crystal & space group & system & functional & minimum optical phonon frequency ω_min at the Γ point (imaginary modes negative) [cm^-1] \\
\hline
rhombohedral Mg2ZrGeO6 & #146 & - & MACE-MPA-0 (machine-learned potential) & 165.2 \\
ScAlN2 & R-3m & - & PET-OMat-S (machine-learned potential) & 158.9 \\
rhombohedral GeSi3 & #160 & -1% (0001) biaxial strain & DFT-PBEsol & 88.02 \\
cubic VFeP & #216 & - & AM05 & 309.1 \\